SrBi2Nb2O9 in Cmc21 was studied in DFT-r2SCAN, where its hole polaron level above the VBM equals 1.68 eV and its STH binding energy equals 0.55 eV.

a BCuNi2(001) slab in C2/m (without spin polarization) was studied in RPBE, where its surface energy γ equals 1.4 J/m^2.